DFT results

Al2AsSb [P3m1], (11-20) surface, 4.2 Å film by LDA -> CBM depth below vacuum 4.0 eV
KFeSe$_2$ [C2/c], titanium substitutional on iron, 1 in 8 by PBEsol -> substitution energy E$_{sub}$ -2.0 eV
InGaAsSb [P2221], neutral O interstitial, 32-atom cell, from the pure elements by mBEEF (remark: doubtful: it includes the strain energy of another functional's geometry) -> E$_f$ -1.7 eV
TiV$_2$Si$_6$ [C222] by PBEsol -> lowest optical phonon frequency at Γ (imaginary shown as negative) 137.4 1/cm
Co3AlSi5 [C2/c], (100) surface, 11.4 Å film by r²SCAN+rVV10 (remark: doubtful: it includes the strain energy of another functional's geometry) -> E$_{surf}$ 2.1 J m⁻²
TiSnTaSe$_6$ [P3m1] by HISS -> DOS within ~0.4 eV of E$_F$ 0.212 states/eV per atom
La$_2$NiTiO$_6$ [R$\bar{3}$] by PBEsol (remark: not the ground state) -> heat of formation -2.9 eV/atom
ScFeAl5 [P4/mmm], neutral Sc-on-Al antisite (12-fold site), 28-atom cell, from the pure elements by PBEsol -> E$_f$ 1.2 eV
ZrMnZn$_4$ [F$\bar{4}$3m], neutral oxygen interstitial, 24-atom cell, from the pure elements by r2SCAN -> E$_f$ -2.7 eV
SnPbSeTe [C2] by SCAN+rVV10 -> Pb$_2$SeTe–Sn$_2$SeTe mixing energy (Pmm2 endmembers as reference) 1.061 meV atom⁻¹
CoMg$_4$ [Pm$\bar{3}$m] by PBEsol -> heat of formation 0.3 eV/atom
RuPtNi2Al4 [P4mm], (110) surface, 6.4 Å film by PBEsol -> vacuum work function 4.8 eV
SrLa2Ni9 [R-3m], neutral Sr-on-La antisite, 36-atom cell by HISS (remark: doubtful) -> total spin magnetic moment of the cell 9.537 Bohr magnetons
KCl$_2$F [P4/mmm] by HSE12 -> calculated E$_{gap}$ 4.6 eV
PdAgO$_3$ [Cmmm], nitrogen substitutional on oxygen (3-fold site), 1 in 18 by MACE-MPA-0 (machine-learned potential) -> substitution energy E$_{sub}$ 3.0 eV
Ir$_2$CoNi, (100)-oriented film, about 7 Å thick, with Fe for the outermost Co by r2SCAN -> calculated E$_{gap}$ 0.0 eV
MnSnIn$_4$S$_8$ [R3m], neutral sulfur self-interstitial, 28-atom cell, from the pure elements by r2SCAN (remark: not the ground state; doubtful) -> E$_f$ 1.3 eV
RuPt [R$\bar{3}$m], (10$\bar{1}$1) surface, 9.3 Å film by PBEsol -> DOS within ~0.2 eV of E$_F$ 1.124 states/eV per atom
CuFe2S3 [Pnma], As substituting for S (next to 2 Cu and 2 Fe), 1 in 12 by HSE06 (remark: doubtful: it relaxed to a cell whose proportions differ from the given one's by over 8%) -> DOS within ~0.4 eV of E$_F$ 0.281 states/eV per atom
In$_4$Al$_2$N$_5$As [Cm], neutral arsenic-on-indium antisite (site 3 of 4), 36-atom cell, from the pure elements by r²SCAN+rVV10 -> E$_f$ 2.0 eV
δ′-dititanium nitride [I4$_1$/amd], (1 0 1) surface, 11.2 Å film by LDA -> vacuum work function 2.7 eV
iron diantimonide (FeSb$_2$) [Pnnm], (0 0 1) surface, 7.8 Å film by LDA (remark: doubtful) -> E$_{surf}$ 1.4 J m⁻²
Hf2TiGa2 [P4/mbm] by PBEsol -> atomic volume 18 Å³ per atom
LuPtP [P$\bar{6}$m2], (11$\bar{2}$0) surface, 8.1 Å film by r2SCAN -> DOS within ~0.2 eV of E$_F$ 0.313 states/eV per atom
scandium digermanide (ScGe$_2$) [Cmcm], (0 0 1) surface, 5.7 Å film by BEEF-vdW (remark: doubtful: it includes the strain energy of another functional's geometry) -> E$_{surf}$ 1.2 J m⁻²
W$_3$Mo$_2$S$_7$Se$_3$ [Cm], free-standing 2D crystal, 1 layer by HISS+SOC (remark: doubtful) -> CBM depth below vacuum 3.8 eV
CaHfN$_2$ [R$\bar{3}$m], (11$\bar{2}$0) surface, 11.4 Å film by WC (remark: doubtful: it includes the strain energy of another functional's geometry) -> E$_{surf}$ 2.2 J m⁻²
Ca$_6$Pt$_5$Ag [Cmmm] by PBEsol -> heat of formation -0.7 eV/atom
NbCr$_4$Ga [F$\bar{4}$3m], tin substitutional on gallium, 1 in 4 by optB88-vdW -> DOS within ~0.4 eV of E$_F$ 0.650 states/eV per atom
WMoGe4 [Cmmm], (010) surface, 16.4 Å film by vdW-DF3-opt2 -> vacuum work function 4.7 eV
BaSrSi [Pnma], neutral strontium-on-barium antisite, 24-atom cell, from the pure elements by SOGGA11 (remark: doubtful: it includes the strain energy of another functional's geometry) -> E$_f$ -0.1 eV
Mn$_3$Ir [Pm$\bar{3}$m], (1 1 1) surface, 8.2 Å film by r2SCAN (remark: doubtful) -> net spin moment 3.3 Bohr magnetons per atom